crystal, symmetry, theory, largest atom-resolved magnetic moment [Bohr magnetons], net magnetization [T], unsigned degree of spin polarisation at E_F [%]
LiMgHfPd, F-43m, r²SCAN, 0.25, 0.16, 38